First-principles data

Compound & Symmetry & System & Method & Remark & Result \\
\hline
Si$_{3}$CGe$_{2}$ & P3m1, trigonal & Ga$_{Si}$ (next to 3 C and 1 Ge), ε$_{biaxial}$ = +2.25%, strain plane (0001) in the ordered-cell basis, Ga doping level 8.33% & PBEsol & - & lattice parameter a 3.724 angstrom; length of lattice vector c 9.103 angstrom; average of the 4 shortest interatomic distances from the doping site 2.400 angstrom; relative change in volume per atom 0.771 % \\
Y2O3 & R-3c & (0001) surface, 5.1 Å film & HSE06@PBE & - & IP 4.6 eV \\
Ge5SiN8 & I-4 & neutral Si-on-Ge antisite (site 1 of 2), 28-atom cell, from the pure elements & PET-OMat-S (machine-learned potential) & - & E$_{f}$ -2.3 eV \\
TaC (tantalum carbide) & - & (11$\bar{2}$0)-cut slab, ca. 8 Å thick, outermost tantalum exchanged for niobium & PBEsol & doubtful & DOS within ~0.2 eV of E$_{F}$ 0.380 states/eV per atom \\
In2Ga8As5Sb5 & P1 & neutral As vacancy (site 5 of 5), 40-atom cell, from the pure elements & SevenNet-l3i5 (machine-learned potential) & - & E$_{f}$ 1.7 eV \\
BaCaF4 & R-3m & (11-20) surface, 6.2 Å film & PBEsol & - & average nearest-neighbour interatomic distance 2.360 angstrom; geometric slab thickness excluding atomic radii 4.286 angstrom; min. internuclear distance 2.246 angstrom \\
Tl$_{2}$ClBr & R$\bar{3}$m, rhombohedral & - & LDA & doubtful & m$_{h}$* (harmonic average over directions) 0.363 m0 \\
Nb$_{4}$CrN$_{5}$ & I4/mmm, tetragonal & (110) slab, 8.6-Å-thick slab & HSE03 & not the ground state & largest local spin magnetic moment μ$_{spin}$ 2.731 μB \\
GaAl$_{3}$O$_{6}$ & R$\bar{3}$, rhombohedral & (11$\bar{2}$0) slab, 7.3-Å-thick slab & PET-MAD-S 1.6 (machine-learned potential) & - & surface energy σ 1.8 J m⁻² \\
Sb$_{3}$GaSe$_{4}$Te$_{2}$ & - & V$_{Sb}$ (q = 0) (site 1 of 3) in a sheet, 20-atom simulation cell, with respect to the elemental phases & PBEsol & - & E$_{f}$ 2.0 eV \\
NiAl$_{5}$ & Cmmm, orthorhombic & (100) slab, 3.9-Å-thick slab & SevenNet-0 (machine-learned potential) & - & surface energy σ 0.7 J m⁻² \\
Z-phase NbCrN & - & (100) slab, 4.5-Å-thick slab & vdW-DF-cx & doubtful & work function Φ 3.8 eV \\